r2SCAN+rVV10 run on α-cristobalite SiO2(101) with 4.9 single silanols per nm², etch step (*CH2)(*O)2SiF + HF(g) + H2O(g) → (*CH2)(*O)SiF2 + *OH + H2O(g) (HF breaking the Si-O back bond, with H2O as the proton's relay; CH2 in place of one of the site's O neighbours), 1.63 nm² cell (remark: not checked against measurements; a better way to the gas may need less) finished: desorption energy of the gas-phase product = 0.56 eV